{"formula": "gas-phase reaction AuCl(vtms) → AuCl + SiMe3(vinyl)", "case": "vtms: vinyltrimethylsilane", "xc": "a collision-limit estimate on r2SCAN-D4//PBE0-D3(BJ)", "remark": "not checked against measurements", "common logarithm of an upper bound on the high-pressure-limit rate constant in s⁻¹ at 200 °C": -7.4, "common logarithm of an upper bound on the high-pressure-limit rate constant in s⁻¹ at 300 °C": -2.9, "common logarithm of an upper bound on the high-pressure-limit rate constant in s⁻¹ at 400 °C": 0.3}